r²SCAN+rVV10 gives the band of the scissor of PH2 bonded to Si (one mode per cell) at the reacting site after the step PH3(g) → PH2* + H* (at the two atoms of one dimer (bare Si and bare Ge)) on silicon (001) (clean, 2x1 reconstruction) (simulation cell of 2.4 nm²) (remark: the product may have lower forms) a harmonic frequency of 1072 1/cm and a harmonic vibrational frequency upon H-to-D isotopic substitution of 769 1/cm.